## hydroxylated α-cristobalite SiO2(101) (single silanols, 4.9 OH/nm²), band of the bend of OH bonded to Si (mixed with the Si-O stretch of OH bonded to Si; motion of the slab's own bonds; the lower in wavenumber of 2 such; one mode per cell) at the reacting site before the step Hf-O-H* + ZnEt2 → Hf-O-ZnEt* + C2H6 (earlier: HfCl4 binds at O-H and loses Cl as HCl, then H2O replaces the grafted group's Cl with OH, releasing HCl (three times)), in-plane cell area of 1.6 nm²
r2SCAN+rVV10 results
remark: such values missed their lab check in r2SCAN+rVV10
harmonic normal-mode frequency: 896 cm-1